| crystal | space group | method | empirically predicted hardness H_V [GPa] | v_L (polycrystal) [km/s] | polycrystalline shear wave velocity [km/s] | Debye temperature from elastic wave velocities [K] |
|---|---|---|---|---|---|---|
| monoclinic B4AsP3 | #8 | PBEsol | 23.28 | 10.05 | 6.503 | 927.4 |
| cubic B4As3P | #215 | LDA | 21.37 | 8.420 | 5.396 | 755.0 |
| monoclinic ordered Ga0.5Al0.5As0.5P0.25Sb0.25 | #3 | PBEsol | 5.888 | 5.241 | 2.986 | 344.7 |